Calculated properties

Zr2Pd4ZnAl (P-3m1) / BEEF-vdW / formation energy: -0.7 eV/atom
rhombohedral Li2Si (R-3m) / DFT-r2SCAN / formation energy: -0.2 eV/atom